Calculated properties

Compound & Space group & Case & Method & Remark & Result \\
\hline
Sr6ScAl(BO3)6 & R-3 & Gd on Sr's site & HSE06 hybrid DFT & further charges may be stable; 4f levels left out & E(−/+) - E_VBM 5.77 eV; E_CBM - E(−/+) 1.12 eV \\
D022 Pd3Ta & I4/mmm & (001) surface plane, outermost layer half a layer of Pd, subsurface TaPd & r2SCAN meta-GGA & - & specific surface energy 2.1 J m⁻² \\
monoclinic HfO2 & - & vacancy-mediated Sc diffusion on the Hf sublattice, charge state -5 & RPA+ on HSE06's orbitals & The guest and the vacancy have formal charges of one sign, so they may repel, and be kept together only by the definition; this method missed its lab check & barrier height for migration in the [0 0 1] direction 2.44 eV \\
cubic PtTmSb & F-43m & Te_{Sb} center, at the allowed chemical potentials that minimize its formation energy & r²SCAN with HSE06 band edges & - & defect formation energy ΔHD,q (q = +1, EF = EV) 0.53 eV; defect formation energy ΔHD,q (q = 0, EF = EV) 1.14 eV \\
monoclinic Cr2P3O11 & C2/c & O_P + P_O antisite pair, charge: 0 & r²SCAN+U & ends as another defect, in which an exchanged atom lies far from the site that it was given & close anti-site pair energy 7.33 eV \\
tetragonal BeCu2SiS4 & I-42m & F_{S} center, at the allowed chemical potentials that minimize its formation energy & r²SCAN with HSE06 band edges & - & defect formation energy ΔHD,q (q = +1, EF = EV) 1.04 eV; defect formation energy ΔHD,q (q = -1, EF = EV) 3.11 eV; defect formation energy ΔHD,q (q = -2, EF = EV) 6.08 eV; defect formation energy ΔHD,q (q = -3, EF = EV) 8.93 eV \\
trigonal Mg4Bi2O9 & P-3c1 & (01-11) surface plane, outermost layer O, subsurface Mg and O & r2SCAN meta-GGA & - & directionally averaged tensile surface stress -0.1 N/m \\
β-Si3N4 & - & C_{Si}-O_{N} & HSE06 hybrid DFT & - & total spin moment for q = +1 0 μ_B; total spin moment for q = 0 1 μ_B; total spin moment for q = -1 0 μ_B; total spin moment for q = -2 1 μ_B \\